DFT results

| Compound | Symmetry | Case | Theory | Result |
|---|---|---|---|---|
| Sc2PtPd | #123 | Vac_Pd[0] defect, 32 atoms per supercell | HSE06 | density of states within about 0.4 eV of the Fermi level 0.490 states/eV per atom |
| Ag4Zn2Al | Cmmm | neutral Al vacancy, 28-atom cell | r2SCAN | density of states within about 0.4 eV of the Fermi level 0.286 states/eV per atom |
| Sc3Co2Zn3 | #189 | Zn_Sc[0] defect, 24 atoms per supercell | r2SCAN+rVV10 | density of states within about 0.4 eV of the Fermi level 0.732 states/eV per atom |
| Sc2C | P-3m1 | Zr substituting for Sc, 1 in 18 | SG4 | density of states within about 0.4 eV of the Fermi level 0.826 states/eV per atom |
| ZrCo4Pd | #216 | C_i[0] defect, 24 atoms per supercell | r2SCAN | density of states within about 0.4 eV of the Fermi level 0.864 states/eV per atom; spin polarisation near the Fermi level -52.99 %; net spin moment of the cell 24.71 μB; largest spin moment on one atom 1.921 μB |
| ordered SnS0.75SeTe0.25 | #6 | Sn_S[0] defect (site 3 of 3), 24 atoms per supercell | rVV10 | density of states within about 0.4 eV of the Fermi level 0.354 states/eV per atom |
| La2Au4AgGe3 | P-4m2 | - | r2SCAN | density of states within about 0.4 eV of the Fermi level 0.405 states/eV per atom |
| NaBaNb2O6 | #123 | Sr_Ba defect, Sr doping level: 16.7% | optB88-vdW | density of states within about 0.4 eV of the Fermi level 0.167 states/eV per atom |